DFT results

Formula, Space group, Case, Theory, Remark, Energy relative to the ferromagnetically initialized state [meV per Fe atom]
SnFe3Ge2, "P-6m2, #187", nonmagnetic calculation, LDA, doubtful: it includes the strain energy of another functional's geometry, 271.1